Simulation summary

According to hybrid DFT (HSE06), Mg3ZnSe4 (No. 215) has a computed minimum direct energy gap of 3.20 eV.
At the Meep, on r²SCAN+rVV10 with the gap of HSE06 level, Mg2Cd2TeSe3 (No. 115) shows an efficiency of one zone of a flat lens at a wavelength of 633 nm of 60.8 %.
At the DFT (r2SCAN) level, the (201) surface of Os2Ge3 (Pbcn) shows a surface energy per unit area of 2.02 J/m².
At the HSE06 with spin-orbit coupling where it matters, at 300 K level, CdInSbTe (No. 160) shows a hole density-of-states effective mass (HSE06) of 0.26 m_e.
At the DFT (r2SCAN) level, YGa6 (No. 125) shows a net magnetization of 0.00 μB/atom.
At the Boltzmann equation in r²SCAN level, Y3GaTe2 (No. 12) (temperature: 300, grain: 20) (remark: without scattering by electrons; metallic, and in good metals electrons carry most of the heat; the lattice part leaves out scattering by electrons, so may be too high) shows an average lattice thermal conductivity at room temperature from the Boltzmann transport equation with r2SCAN of 9.23 W/m-K, a 300 K lattice thermal conductivity (LTC) in the lowest-κ direction from r2SCAN Boltzmann transport calculations of 8.69 W/m-K, a ratio of κ_L in the most conductive direction to that in the least conductive at room temperature (Boltzmann transport, r²SCAN) of 1.14 and a mean phonon thermal conductivity κ_ph at room temperature and 20 nm grain size calculated with the r2SCAN functional of 3.81 W/m-K.
According to r²SCAN+rVV10, Pb3CdSe4 (No. 166) has a mean atomic volume of 27.2 A^3/atom.
At the r²SCAN, from the Fermi surface level, CaPt2Zn4 (No. 136) shows a directionally averaged Drude plasma energy of 5.88 eV.